Calculated properties

At the RPBE//rev-vdW-DF2 level, cod adsorbed on Al-terminated θ-CuAl2(001) (cod: 1,5-cyclooctadiene) (remark: the same calculation in rev-vdW-DF2 missed its lab check) shows an adsorption energy (negative if bound) of -0.29 eV and a formation energy (against CH4(g) and H2(g)) of 9.01 eV.

According to ωB97M-V//ωB97X-D3(BJ), the gas-phase DEA reaction MoO2Cl2 + e⁻ → MoOCl2⁻ + O (remark: not checked against measurements; unsure, as CCSD(T) disagrees) has a thermochemical threshold energy at 0 K of 3.54 eV.

At the HSE06 on r2SCAN geometries level, Si interstitial at the C-core 90° basal Shockley partial dislocation in silicon carbide (P6_3mc, hexagonal) (4H polytype, Burgers vector 1/3⟨1-100⟩, line along ⟨11-20⟩, glide plane (0001), core structure: glide set, with the double-period reconstruction, one defect per 12.3 Å of line) (remark: not checked against measurements) shows a transition level above the bulk valence band (+3/+2, in the bulk) of 0.87 eV and a transition level above the bulk valence band (+2/0, in the bulk) of 2.17 eV.

At the transition-state theory on rev-vdW-DF2 with r2SCAN+rVV10's prefactor level, Ni_1 on monolayer MoS2 (remark: the same calculation in r2SCAN+rVV10 missed its lab check on barriers) shows a rate per path of hopping in the easiest direction (25 °C) of 0.054 s⁻¹, a rate per path of hopping in the easiest direction (100 °C) of 35 s⁻¹, a rate per path of hopping in the easiest direction (250 °C) of 56000 s⁻¹ and a rate per path of hopping in the easiest direction (400 °C) of 3.4e+06 s⁻¹.

According to HSE06-D3(BJ)//r2SCAN+rVV10 with a ωB97M-V cluster correction, the etch step (*O)3SiH + HF(g) + H2O(g) → (*O)2SiHF + *OH + H2O(g) (HF breaking the Si-O back bond, with H2O as the proton's relay) on α-cristobalite SiO2(101) surface with 4.9 single silanols/nm² (1.63 nm² slab model) (remark: not checked against measurements; a better way to the gas may need less) has a desorption energy of the gaseous product of 0.48 eV.

According to dielectric-dependent range-separated hybrid r2SCAN, SH substituting for Se in freestanding single-layer InSe (remark: such values missed their lab check) has a transition level above valence band (+1/-1) of 2.09 eV, a transition level below conduction band (+1/-1) of 1.09 eV and a transition level relative to the vacuum level (+1/-1) of -4.86 eV.

According to LAK on r2SCAN geometries, an O atom (bonded to 2 In and 1 Ga; 3.74 Å from the defect) at interstitial H (charge +1; as a hydroxyl; nearest metals Zn at 2.5 Å, In at 2.5 Å, In at 2.6 Å, Ga at 2.7 Å and In at 3.1 Å) in In-Ga-Zn oxide (amorphous, 2:1:1 metal atomic ratio) (remark: such values missed their lab check; a learned potential made the glass) has a quadrupole coupling C_Q of ¹⁷O of 5.10 MHz.

According to rev-vdW-DF2//r2SCAN+rVV10, the reaction HfCl4 → HfCl3* + Cl* at a full inhibitor layer of ethanol (bound by EtOH → C2H5O* + ½ H2; 5.7 per nm²), less one molecule per cell, on bare Ru(0001) (1.57 nm² cell) (remark: not checked against measurements; a higher saddle may lie on the way; an unconfirmed saddle; the inhibitors move aside, over an unknown barrier) has a transition-state energy (relative to the separated reactants) of -2.28 eV and a shift of the transition-state energy by the inhibitor (inhibited less uninhibited surface, each at its best site) of 0.05 eV.

According to PBE0-D3(BJ)//ωB97X-D3(BJ), the gas-phase dissociative electron attachment e⁻ + B(tBu)Cl2 → BCl2 + tBu⁻ (remark: not checked against measurements) has a thermochemical threshold energy at 0 K of 4.14 eV.

According to PBEsol on r2SCAN geometries, the model's 2 O atoms bonded to one Ta and one Ti in the amorphous Ta2O5 in a stack of amorphous Ta2O5 layer between (001)-oriented TiN electrodes (remark: atoms' shifts narrowly missed their lab check; one small model of the interface; the shift's zero is unsure by a few tenths of an eV) has a mean initial-state O 1s binding-energy shift (relative to the mean line 3 to 5.5 Å from the metal in the amorphous Ta2O5) of -0.36 eV, a lowest initial-state O 1s binding-energy shift (relative to the mean line 3 to 5.5 Å from the metal in the amorphous Ta2O5) of -0.47 eV and a highest initial-state O 1s binding-energy shift (relative to the mean line 3 to 5.5 Å from the metal in the amorphous Ta2O5) of -0.26 eV.

At the r2SCAN-D4/SMD//B3LYP-D4 level, F⁻ attack on a Si(OH)3-OSiH3 cluster representing SiO2 with Si–O bond rupture in aqueous medium (no further explicit waters, etchant at 1 mol/L, associative path) (remark: this method missed its lab check; with so few waters the separated reactants lie too high, so the etchant seems too reactive) shows a Gibbs energy barrier at 25 °C (largest rise from the reactants or any minimum reached first) of 38.5 kJ/mol and a log10 of the Eyring rate per bond in s⁻¹ (25 °C, 1 mol/L of etchant) of 6.1.

According to rev-vdW-DF2//r2SCAN+rVV10, Hf(NMe2)4 adsorbed on bare β-Si3N4(0001) (coverage 0.67 per nm², intact) (remark: not checked against measurements; partly dissociated, with a bond stretched by over 18%; the surface is metastable, as it has a lower form) has an adsorption energy (negative if bound) of -7.84 eV.

According to one-shot HSE06 on r2SCAN+rVV10 orbitals and geometries, a freestanding HfO2 membrane with (101) faces and 3 cation layers, derived from the centrosymmetric Pbcn polymorph (bare slab, Miller indices for a 4.9 × 5.7 × 5.2 Å cell) (remark: not checked against measurements; the film left that phase as it relaxed, and what it became depends on the search) has an excess energy per surface area (mean of both faces, relative to the crystal) of 1.261 J/m² and an energy relative to the bulk monoclinic (P21/c) phase of 1135.6 meV per cation.

At the ωB97X-D3(BJ) level, gaseous RhBr3⁻ (quartet, anion of: rhodium tribromide) (remark: a ground state's spin is unsure) shows a Hirshfeld charge on the Rh atom of 0.30 e, a Hirshfeld charge on each Br atom of -0.43 e, a Hirshfeld spin population on the Rh atom of 2.36 and a Hirshfeld spin population on each Br atom of 0.21.

At the HSE06 level, H interstitial in amorphous In-Zn-O (In:Zn = 1:3) (average of 14 sites, each coordinated by 2 Zn) (remark: a learned potential made the glass; not checked against measurements; in r2SCAN it would probably ionise first at some sites; a larger cell would probably lower r2SCAN's barrier at some sites) shows a lowest single-hop barrier (charge -1, H moves among the metals) of 0.66 eV.

At the r2SCAN with semicore states level, an O atom (bonded to 2 In and 1 Ga at 1.83 to 2.18 Å) in In-Ga-O in the amorphous phase (In:Ga at. ratio 3:1) (melt-quench model no. 1, without defects) (remark: such values missed their lab check; a learned potential made the glass) shows a quadrupole coupling C_Q of ¹⁷O of 4.52 MHz.

According to GGA-PBEsol, the Al adatom on Al-terminated L12 Al3Lu(110) (ideal surface with the energetically preferred termination) (remark: not checked against measurements; this ideal face wouldn't be stable in equilibrium) has an effective formation energy (against the bulk, stoichiometric crystal at 300 °C) of 0.12 eV.

According to PBE0-D3(BJ), gaseous SiCl3(OAc) has a dipole moment of 2.51 D, a HOMO energy of -8.63 eV, a calculated HOMO-LUMO gap of 8.02 eV, a zero-point energy of 151.7 kJ/mol, a standard entropy at 298 K of 419 J/(mol K) and a harmonic wavenumber of the strongest infrared band of 1245 cm-1.

According to ωB97M-V//ωB97X-D3(BJ), the unimolecular decomposition TiClBr3⁻ → Br⁻ + TiClBr2 in vacuum (remark: not checked against measurements; unsure, as CCSD(T) disagrees) has a dissociation energy at 0 K of 2.86 eV.

At the LAK on r2SCAN geometries level, an O atom (bonded to 4 In; 2.86 Å from the defect) at an O vacancy holding one H (charge +1; as H on metal; the missing O was bonded to 3 In and 1 Ga; nearest metals Ga at 1.7 Å, In at 2.3 Å, In at 2.6 Å, In at 2.7 Å and In at 3.3 Å) in In-Ga-Zn oxide (amorphous, 3:1:1 metal atomic ratio) (remark: such values missed their lab check; a learned potential made the glass) shows a quadrupole coupling C_Q of ¹⁷O of 1.70 MHz.

At the HSE06-D3(BJ)//r2SCAN+rVV10 level, the etch step (*Ge)2SiF2 + F(g) → (*Ge)SiF3 + *Ge• (F• breaking the Si-Ge back bond, from the Si side; once the site has reacted with 1 F2; Ge in place of three of the site's Si neighbours) on silicon (100)-(2×1) with a single fluorine on each dimer atom (A = 1.18 nm² per surface cell) (remark: this method missed its lab check on barriers; a barrierless path may exist; its electronic state is in doubt; semilocal DFT tends to lower or remove radicals' barriers; the path was followed in a higher electronic state; the saddle covers only a later part of the step; the saddle covers only part of the step) shows a reverse barrier of 0.89 eV.

According to LAK on r2SCAN geometries, a Zn atom (bonded to 4 O; 1.91 Å from the defect) at an O vacancy (charge +2; the missing O was bonded to 2 In and 2 Zn; nearest metals Zn at 1.9 Å, In at 2.2 Å, In at 2.3 Å, Zn at 2.6 Å and Ga at 3.2 Å) in In-Ga-Zn oxide (amorphous, 5:1:6 metal atomic ratio) (remark: such values missed their lab check; a learned potential made the glass) has a quadrupole coupling C_Q of ⁶⁷Zn of 19.3 MHz.

At the r²SCAN level, an H atom (of a hydroxyl; nearest O at 1.020 and 1.55 Å; its O has Zn at 1.98 Å (which has 4 O), In at 2.15 Å (5 O), In at 2.49 Å (6 O)) at interstitial H (charge +1; as a hydroxyl; nearest metals Zn at 2.3 Å, Ga at 2.5 Å, In at 2.6 Å, Zn at 2.8 Å and In at 2.9 Å) in low-density a-InGaZnO4 model with ρ = 5.53 g·cm⁻³ (remark: such values missed their lab check, which had only other elements; a learned potential made the glass) shows a quadrupole coupling C_Q of ²H of 0.152 MHz and a field-gradient asymmetry η of 0.05.

At the HSE06 on r2SCAN geometries level, an In atom (bonded to 5 O; 2.52 Å from the defect) at interstitial H (charge +1; as a hydroxyl; nearest metals In at 2.5 Å, In at 2.7 Å, In at 2.7 Å, Zn at 2.8 Å and Zn at 2.9 Å) in amorphous In-Zn oxide (In:Zn = 1:1) (remark: such values missed their lab check, which had only other elements; a learned potential made the glass; includes a lasting rearrangement of the glass) shows a quadrupole coupling C_Q of ¹¹⁵In of 147 MHz.

At the PBE0-D3(BJ)/SMD//B3LYP-D4 with 12 explicit outer waters level, the reaction of [Ga(H2O)6]³⁺ with C3H6NO2⁻ in water to give [Ga(C3H7NO2)(OH)(H2O)4]²⁺ and H2O (ligand, in any protonation state: β-alaninate) (remark: the same calculation in ωB97M-V/SMD missed its lab check; the method's mean absolute error on like measurements is 2.2 log units) shows a log10 of the binding constant at 25 °C of 8.2.

According to PW6B95-D3(BJ)//ωB97X-D3(BJ), the gas-phase ligand exchange MoO2Cl2 + Al(C2H5)3 → MoO2(C2H5)Cl + Al(C2H5)2Cl (remark: not checked against measurements; DFT didn't confirm the whole path; part of the path wasn't followed, so the barrier may be higher) has a transition-state enthalpy at 298 K (relative to the separated reactants, singlet path) of -51.2 kJ/mol.

According to ωB97M-V//r2SCAN+rVV10, CH3/fluorinated α-Al2O3(0001) (15.3 bridging F nm⁻²) (coverage 0.73 × 10¹⁴ cm⁻², molecular state) (remark: not checked against measurements) has an adsorption energy (negative if bound) of -0.11 eV.

According to rev-vdW-DF2, CH3CCH3* → CH3CCH2* + H* on N/Ti-terminated TiN(100) (remark: not checked against measurements) has a reaction energy (each species adsorbed separately) of 0.41 eV.

According to HSE06, polar orthorhombic (space group No. 29) ZrO2 co-substituted with Y (6.25% of cation sites) and Sc (6.25% of cation sites) plus compensating O-site vacancies (3.12% of O sites) (zero stress, single Zr28Y2Sc2O62 SQS, single domain, axis 1 ∥ long axis, axis 3 ∥ P (fluorite reference)) (remark: not checked against measurements; a more distorted form of the stress-free polar phase is lower) has an elastic constant C11 of 326 GPa, an elastic constant C22 of 381 GPa, an elastic constant C33 of 390 GPa, an elastic constant C23 of 129 GPa, an elastic constant C13 of 102 GPa and an elastic constant C12 of 131 GPa.

According to HSE06, interstitial N in a stack of monoclinic HfO2(010) between TiN(001) electrodes with 7.5 extra O per nm² (9.4×10¹³ cm⁻² in the outer plane of the electrode at interface 1) (remark: one site in one model; not checked against measurements) has a formation energy at the electrode's Fermi level (against N2 molecules) of 0.67 eV.

According to LAK on r2SCAN geometries, a Zn atom (bonded to 4 O; 3.04 Å from the defect) at an O vacancy holding one H (charge -1; as H on metal; the missing O was bonded to 3 Ga; nearest metals Ga at 1.4 Å, Zn at 2.0 Å, Ga at 2.3 Å, Zn at 3.0 Å and Ga at 3.2 Å) in In-Ga-Zn oxide (amorphous, 1:2:1 metal atomic ratio) (remark: such values missed their lab check; a learned potential made the glass; metals trap two of the electrons, and in HSE06 such forms are almost never as stable as charge +1) has a quadrupole coupling C_Q of ⁶⁷Zn of -20.1 MHz.

At the r²SCAN level, one B atom captured by the Si monovacancy in tungsten disilicide (I4/mmm, tetragonal) (B with 5 Si and 5 W neighbors) (remark: not checked against measurements) shows a binding energy of interstitial B to the vacancy (positive if they attract, without zero-point energy) of 3.23 eV and a binding energy of interstitial B to the vacancy (positive if they attract, with zero-point energy) of 3.29 eV.